Calculated properties

r²SCAN run on Hf6CoIn2 (space group P-62m) finished: Hf–Co nearest-neighbor distance = 2.55 angstrom, Hf–In nearest-neighbor distance = 3.00 angstrom
r²SCAN run on La2Au4GeSi3 (space group P-4m2) finished: N(EF) = 0.29 per eV per atom